DFT results

m-hafnia, point defect Al_Hf, spin magnetic moments of 2 and 1 μB in charge states +1 and 0, respectively by r2SCAN (remark: the same atoms are lower as another defect; one charge would lose its carrier to a band) => configuration-coordinate difference ΔQ between the q = +1 and q = 0 equilibrium geometries 2.24 amu^½ Å, maximum atomic displacement between charge states +1 and 0 0.12 Å